silicon-I, N-N pair (N_Si–N_i), charge 0, C2 symmetry, local vibrational mode: the 3rd highest of 4, shared by the defect's N and N by HSE06 at r2SCAN's lattice → harmonic wavenumber (64-site cell, one k-point) 734 cm-1
β-Si3N4(0001) with surface densities of 6.0 nm⁻² for NH2 and 6.0 nm⁻² for NH, band of the bend of CH bonded to two C and Hf (mixed with the C-C stretch of CH bonded to two C and Hf; the 3rd highest in wavenumber of 5 such; 6 modes per cell) at the reacting site after the step N-H* + Hf(MeCp)2Me(OMe) → N-Hf(MeCp)2(OMe)* + CH4, simulation cell of 1.5 nm² by rev-vdW-DF2 (remark: such values missed their lab check in r2SCAN+rVV10; the product may have lower forms) → harmonic wavenumber (intensity-weighted mean) 1052 cm-1
α-cristobalite SiO2(101) surface with 4.9 single silanol groups per nm², band of the Zr-O stretch of O bonded to Hf and Zr (mixed with the skeletal bend at Hf bonded to five O; skeletal bend at Zr bonded to three Cl and two O; one mode per cell) at the reacting site after the step Hf-O-H* + ZrCl4 → Hf-O-ZrCl3* + HCl (earlier: HfCl4 binds at O-H and loses Cl as HCl, then H2O replaces the grafted group's Cl with OH, releasing HCl (three times)), simulation cell of 1.6 nm² by r2SCAN+rVV10 (remark: such values missed their lab check in r2SCAN+rVV10; the product may have lower forms; less sure, as it couples to atoms that were held) → harmonic wavenumber 624 cm-1, harmonic wavenumber with D in place of H 609 cm-1
monoclinic hafnium oxide (space group P21/c), Nb-Si pair (Nb_Hf–Si_Hf), charge +1, C1 symmetry, local vibrational mode: the 2nd highest of 2, mainly a stretch of O-Si by DFT-r2SCAN (remark: its lab check passed, but had no case like this; may lie within the host's longitudinal optical band) → harmonic wavenumber 865 cm-1, harmonic wavenumber (³⁰Si in place of ²⁸Si at the defect's Si) 859 cm-1, harmonic wavenumber (¹⁸O in place of ¹⁶O at an O 1.66 Å from the defect's Si) 838 cm-1
gaseous MoO2S, name: dioxosulfidomolybdenum by ωB97X-D3(BJ) → harmonic wavenumber (mode 1 of 6 in ascending order) 203 cm-1, harmonic wavenumber (mode 2 of 6 in ascending order) 252 cm-1, harmonic wavenumber (mode 3 of 6 in ascending order) 337 cm-1, harmonic wavenumber (mode 4 of 6 in ascending order) 590 cm-1, harmonic wavenumber (mode 5 of 6 in ascending order) 1016 cm-1, harmonic wavenumber (mode 6 of 6 in ascending order) 1058 cm-1
α-alumina (space group R-3c), H-O pair (H_i–O_i), charge +1, C1 symmetry, local vibrational mode: the 2nd highest of 4, a bend or wag of H across its bond to O by DFT-r2SCAN → harmonic wavenumber 1576 cm-1, harmonic wavenumber (80-site cell, one k-point) 1585 cm-1, harmonic wavenumber (D in place of the defect's H) 1130 cm-1
zinc-blende Si0.5Ge0.5, F-H pair (F_i–H_i), an ordered alloy, charge 0, C3v symmetry, local vibrational mode: the 2nd highest of 5, mainly a stretch of Si-F by RPBE at r2SCAN's lattice → harmonic wavenumber (64-site cell, one k-point) 555 cm-1
monoclinic ZrO2 (space group P21/c), Si on Zr's site next to interstitial H, charge +1, C1 symmetry, local vibrational mode: the 2nd highest of 6, a bend or wag of H across its bond to O by RPBE at r2SCAN's lattice → harmonic wavenumber 1066 cm-1
hydroxylated (111) facet of bixbyite-structured In2O3 with 3.4 bridged OH groups/nm², band of the O-H stretch of OH bonded to Hf and In (one mode per cell) at the reacting site after the step O-H* + HfCl4 → O-HfCl3* + HCl, simulation cell of 1.8 nm² by rev-vdW-DF2 (remark: such values missed their lab check in r2SCAN+rVV10; noisy force constants; the product may have lower forms) → harmonic wavenumber 3635 cm-1
gaseous ReCl3, name: rhenium trichloride by ωB97X-D3(BJ) → harmonic wavenumber (mode 1 of 6 in ascending order) 40 cm-1, harmonic wavenumber (mode 2 of 6 in ascending order) 80 cm-1, harmonic wavenumber (mode 3 of 6 in ascending order) 133 cm-1, harmonic wavenumber (mode 4 of 6 in ascending order) 390 cm-1, harmonic wavenumber (mode 5 of 6 in ascending order) 408 cm-1, harmonic wavenumber (mode 6 of 6 in ascending order) 418 cm-1
gaseous ZrCl2I⁻, triplet, anion of: dichloroiodozirconium by ωB97X-D3(BJ) (remark: a ground state's spin is unsure) → harmonic wavenumber (mode 1 of 6 in ascending order) 40 cm-1, harmonic wavenumber (mode 2 of 6 in ascending order) 56 cm-1, harmonic wavenumber (mode 3 of 6 in ascending order) 67 cm-1, harmonic wavenumber (mode 4 of 6 in ascending order) 192 cm-1, harmonic wavenumber (mode 5 of 6 in ascending order) 313 cm-1, harmonic wavenumber (mode 6 of 6 in ascending order) 337 cm-1
Si0.25Ge0.75(001)-2×1:H (termination intact outside the reaction site), band of the antisymmetric Ge-H stretch of GeH3 bonded to Si (4 modes per cell) at the reacting site after the step Ge2H6(g) → GeH3* + GeH3* (at the two atoms of one dimer (bare Si and bare Si)), simulation cell of 2.5 nm² by r2SCAN+rVV10 (remark: the product may have lower forms) → harmonic wavenumber (intensity-weighted mean) 2137 cm-1, anharmonic wavenumber (Morse estimate) 2060 cm-1, harmonic wavenumber with D in place of H 1524 cm-1